Simulation summary

tetragonal strontium titanium ruthenium oxide Sr2TiRuO6 [P4/mmm] | LDA (VWN) | electronic DOS in a window of about ±0.2 eV centered on the Fermi energy 0.376 states/eV per atom